Formula; Symmetry; Theory; Mean electronic relative permittivity; Long-wavelength refractive index (mean over directions)
monoclinic Ga4 S1 Te5; Cm, no. 8; r2SCAN meta-GGA; 6.894; 2.626